DFT results

We ran r2SCAN+rVV10//rev-vdW-DF2 on the reaction Ru(acac)3* → Ru(CH3C(O)CHC(CH2)O)(acac)2* + H* on Ru(0001) precovered with 12.6 Si per nm² (1.59 nm² cell, acac: acetylacetonate) (remark: the same calculation in rev-vdW-DF2 missed its lab check on clean surfaces' barriers; the surface itself rearranges; an adsorbed state may be short-lived; the layer has a lower arrangement that the search missed; the barrier may be far too high, as the path may not begin at the reactant's lowest pose; the layer rearranges into a lower form than its reference; the search may have missed a lower arrangement of the layer; only an estimate, as no saddle converged) and found that its activation barrier from the adsorbed reactant is 0.08 eV.
When CH3CCHC(C)O* dissociation to CH3CCHCC* + O* at the (321) surface of molybdenum is calculated with RPBE//rev-vdW-DF2, the activation barrier from the adsorbed reactant is 0.57 eV.